Calculated properties

1. Ba3SmRu2O9 (space group P63/mmc): DFT-r2SCAN me* (∥ ab) 2.2 m0, me* along c 1.3 m0
2. Ca4Sb2Te (space group #122): r2SCAN+rVV10 shifted to the HSE06 gap long-wavelength refractive index 2.93, ε∞ 8.57, refractive index at 589 nm 3.66, zero-frequency electronic birefringence Δn(0) 0.027, 589 nm birefringence 0.069, direct absorption onset at α = 1 μm⁻¹ 2.16 eV
3. LiTlHfCl6 (space group #163): r2SCAN+rVV10 EFG Vzz (Li) -0.005 ×10²¹ V/m², asymmetry parameter η of the Li EFG tensor 0.00, magnitude of CQ(Li) 0.0052 MHz, max. NQR freq. (Li) 0.0026 MHz, EFG Vzz (Tl) -4.23 ×10²¹ V/m², asymmetry parameter η of the Tl EFG tensor 0.00
4. Y4Mg3Ir2 (space group #10): DFT-r2SCAN atomic volume 25 Å³ per atom